CsTlTe in P3m1, Zn substituting for Tl, 1 in 9 by hybrid DFT (HSE06) => theoretical width of the largest electronic gap close to E_F 1.678 eV, theoretical electronic gap between occupied and empty levels 0.000 eV
TiMoAl4 in Imma, (110) surface, 8.2 Å film by DFT (r2SCAN) => DOS near E_F (about ±0.2 eV) 0.540 states/eV per atom, spin polarization near the Fermi level -4.92 %, maximum atom-resolved spin moment 1.042 μB